DFT results

r²SCAN run on NiHoB4 in I4/mmm, no. 139 (remark: 4f moments left out) finished: total magnetic moment per atom = 0.0 Bohr magnetons per atom
r²SCAN run on CuLaLi2 in Cmcm, no. 63 finished: total magnetic moment per atom = 0.1 Bohr magnetons per atom
r2SCAN+rVV10 run on B2 AlPd in Pm-3m, no. 221 finished: total magnetic moment per atom = 0.0 Bohr magnetons per atom
r²SCAN run on Al3CoMgLi in P3m1, no. 156 finished: total magnetic moment per atom = 0.0 Bohr magnetons per atom
r²SCAN run on CoVB2 in Pnma, no. 62 finished: total magnetic moment per atom = 0.0 Bohr magnetons per atom
r²SCAN run on La3Te4Br in Pnma finished: total magnetic moment per atom = 0.0 Bohr magnetons per atom
r²SCAN run on beta-TeO2 in Pbca finished: total magnetic moment per atom = 0.0 Bohr magnetons per atom
r2SCAN+U run on In3FeO6 in Ia-3, no. 206 finished: total magnetic moment per atom = 0.0 Bohr magnetons per atom
LDA run on Sc6Nb2C5 in R-3m finished: total magnetic moment per atom = 0.0 Bohr magnetons per atom
r²SCAN run on BaAl(BO3)F2 in P63/m finished: total magnetic moment per atom = 0.0 Bohr magnetons per atom
r2SCAN+rVV10 run on CaPb3Br8 in R-3m finished: total magnetic moment per atom = 0.0 Bohr magnetons per atom
r²SCAN run on Ga4Al6Sn in Immm finished: total magnetic moment per atom = 0.0 Bohr magnetons per atom
r2SCAN+rVV10 run on RbPd2As2 in C2/m finished: total magnetic moment per atom = 0.0 Bohr magnetons per atom
r²SCAN run on Ir3NaO9 in P-3m1, no. 164 finished: total magnetic moment per atom = 0.2 Bohr magnetons per atom
r²SCAN run on Al3AuMg2 in R-3m, no. 166 finished: total magnetic moment per atom = 0.0 Bohr magnetons per atom
r²SCAN run on Tl6TeI4 in P4/mnc finished: total magnetic moment per atom = 0.0 Bohr magnetons per atom